Simulation summary

HSE06-D3(BJ) on r2SCAN+rVV10 geometries run on a bilayer of GaSe-type GaInS2 (S-Ga-In-S from the bottom) on GaSe in AbbA CbbC stacking, sites lettered from the bottom, anions in capitals, strained to a common lattice (remark: not checked against measurements; sensitive to the layer spacing, which this method didn't relax) finished: stacking energy relative to AbbA BaaB = -4.19 meV per unit cell
DFT (LDA) run on a bilayer of GaSe-type GaInTe2 (Te-Ga-In-Te from the bottom) in AbbA CbbC stacking, sites lettered from the bottom, anions in capitals (remark: not checked against measurements) finished: stacking energy relative to AbbA BaaB = -6.18 meV per unit cell, interlayer distance between facing atomic planes = 3.087 Å, electrostatic potential step Δφ across the slab (vacuum above minus below) = -235.6 mV, ω_shear (rigid layers) = 15.7 cm⁻¹, layer-breathing phonon frequency with the layers treated as rigid = 21.0 cm⁻¹
DFT (LDA) run on a bilayer of GaSe-type GaInS2 (S-Ga-In-S from the bottom) in AbbA AccA stacking, sites lettered from the bottom, anions in capitals (remark: not checked against measurements) finished: stacking energy relative to AbbA BaaB = 59.44 meV per unit cell, interlayer distance between facing atomic planes = 3.636 Å, electrostatic potential step Δφ across the slab (vacuum above minus below) = -705.8 mV
rev-vdW-DF2 run on antiparallel bilayer of GaSe-type AlS in AbbA AccA stacking, stacking listed bottom to top, anions in uppercase (remark: not checked against measurements) finished: stacking energy relative to AbbA BaaB = 59.06 meV per unit cell, interlayer distance between facing atomic planes = 3.720 Å